TaHf₂Ge₂ (P4/mbm), element: Ge
functional: a learned potential, harmonic, on a structure that the potential relaxed and DFT didn't
wavenumber of the lowest-lying q = 0 optical phonon computed with an ML potential (negative for an unstable mode): 90 1/cm
MLIP highest zone-center phonon frequency without the non-analytical correction: 273 1/cm
lowest phonon frequency at cell-doubling wavevectors from a machine-learning potential (negative if imaginary): 65 1/cm
largest imaginary phonon frequency from a machine-learning potential (given as negative, 0 if none): 0 1/cm
highest phonon wavenumber calculated with a machine-learning force field: 278 1/cm
⟨ω_ph⟩ (ML potential): 162 1/cm

HfNF (Pmmn)
functional: r²SCAN
electronic dielectric constant: 5.09

Ru₄Ni₁₆Zr₃P₆ (R3m)
functional: r²SCAN
cell volume per atom: 12 Å³ per atom

InHo₃ (Pm3̄m)
functional: r²SCAN
remark: 4f moments left out
total magnetic moment per atom: 0.4 μB per atom